First-principles data

When Ca11 Mg32 Na1 Rh16 (space group No. 99) is calculated with DFT-r2SCAN, the ΔHf is -0.35 eV atom⁻¹.
When Co1 Ga1 Zn2 (space group No. 65) is calculated with DFT-r2SCAN, the cell volume per atom is 15.5 Å³/atom.
We ran DFT-r2SCAN on the (010) surface of Zr5W3Re4Si6 (space group Amm2) and found that its surface energy σ is 2.65 J m⁻².
When Be1 Mg4 Pd5 (space group No. 65) is calculated with DFT-r2SCAN, the cell volume per atom is 14.8 Å³/atom.
When B2 Co1 Mo2 (211) (space group No. 71) is calculated with RPBE, the DFT-RPBE adsorption energy Ead of molecularly adsorbed N2 is -0.45 eV.
We ran DFT-r2SCAN on the (20-21) surface of Sc4Cu7Be (space group P-3m1) and found that its surface energy σ is 1.66 J m⁻².
When the (110) surface of Sr10O4(AsO3)3(AsO4) (space group P1) is calculated with DFT-r2SCAN (remark: may be polar), the surface energy σ is 0.75 J m⁻².
When Fe2 Mg1 O4 (space group No. 63) (ion: O, by: vacancy, directions: 1) is calculated with r2SCAN (on a learned potential's structures, which DFT didn't relax again where its forces were small, with any size correction from that potential's own relaxations), the O vacancy migration barrier along the lowest-energy path is 0.86 eV.
We ran DFT-PBEsol on Li2NiGa (space group F-43m) and found that its cell volume per atom is 12.2 Å³/atom.
When Cd2 I8 Zn3 (space group No. 11) is calculated with r2SCANh, the net spin moment is 0.00 Bohr magnetons per atom.
When Dy9 F11 H4 Nd6 O15 (space group No. 8) is calculated with DFT-r2SCAN, the ΔHf is -3.70 eV atom⁻¹.
When CsCuZrSe3 (space group Cmcm) is calculated with DD-r2SCANH with spin-orbit coupling, the calculated Eg is 1.13 eV.
We ran r2SCAN+rVV10 on Bi3 Li8 Rb4 (space group No. 164) and found that its bulk modulus K is 10 GPa.
When Ba1 Cu3 O4 (space group No. 65) is calculated with r2SCAN+U+rVV10, the ΔHf is -1.34 eV atom⁻¹.
We ran DFT-r2SCAN on Ca1 N2 Si1 (102) (space group No. 122) and found that its surface energy σ is 1.90 J m⁻².
When Al2 Cu3 La1 O12 Ta2 (space group No. 201) is calculated with DFT-r2SCAN, the rigidity modulus is 112 GPa and the elastic modulus is 288 GPa.
We ran DFT-r2SCAN on alpha-Na2MoO4 (310) and found that its surface energy σ is 0.58 J m⁻².
When K6MgTa2(PO4)6 (space group R-3) is calculated with r2SCAN+rVV10, the cell volume per atom is 15.2 Å³/atom.
When Cu6 Mn1 Ta1 (100) (space group No. 225) is calculated with DFT-r2SCAN, the surface energy σ is 1.58 J m⁻².
We ran r2SCANh on Ca4ZrN4 (space group I4/m) and found that its ΔHf is -1.03 eV atom⁻¹.
When Cd3 Zr2 (space group No. 139) is calculated with DFT-PBEsol, the calculated Eg is 0.00 eV.
We ran r2SCAN+rVV10 on Br3 Hg2 I5 Mo3 (space group No. 2) and found that its rigidity modulus is 5 GPa and its elastic modulus is 14 GPa.
We ran DFT-r2SCAN on La3ThV4O12 (space group Pm) and found that its cell volume per atom is 12.2 Å³/atom.
When Mo1 N1 Re1 (space group No. 186) is calculated with DFT-r2SCAN, the ΔHf is -0.28 eV atom⁻¹.